According to r²SCAN+rVV10, the band of the antisymmetric deformation of GeH3 bonded to Si (2 modes per cell) at the reacting site after the step GeH4(g) → GeH3* + H* (at the two atoms of one dimer (bare Si and bare Si)) on clean Si0.75Ge0.25(001) (2 × 1) (lateral cell size 2.4 nm²) (remark: not checked against measurements; the product may have lower forms) has an infrared intensity (per cell, field normal to the surface) of 2.4 km/mol.
According to r²SCAN+rVV10, Br-adsorbed Mo(100) (θ = 1.3 Br/nm², initially adsorbate-free surface) (lateral cell area of 0.79 nm²) (remark: a rebuilt layer, which a real surface needn't reach; from a provisional projection; r2SCAN+rVV10's magnetism here may be an artefact) has a mean Br-Mo ICOHP (added Br bonded to 4 Mo) of -1.27 eV and a mean Br-Mo bond order ICOBI (added Br bonded to 4 Mo) of 0.21.